* InGaZnO4 (amorphous, quench rate = 3 K/ps), Ga atom (bonded to 4 O at 1.82 to 1.93 Å), non-defective cell, melt-quench realization 4: LAK on r2SCAN geometries (remark: such values missed their lab check; a learned potential made the glass; the sign means little, as η is near 1) quadrupole coupling C_Q of ⁷¹Ga 11.3 MHz